Computed values

Within r²SCAN, a near-interfacial N-DB (backed by 2 Si, H added) in the Si<sub>3</sub>N<sub>4</sub>/Si(001) stack (3.1 Å into the amorphous Si3N4 from interface 1) (remark: one site in one model; this method missed its lab check) is found to have a N-H bond length (charge state 0) of 1.019 Å, a harmonic N-H stretch wavenumber (charge state 0) of 3442 cm-1, an anharmonic N-H stretch wavenumber (charge state 0) of 3284 cm-1, a harmonic N-D stretch wavenumber (charge state 0) of 2515 cm-1 and an anharmonic N-D stretch wavenumber (charge state 0) of 2430 cm-1.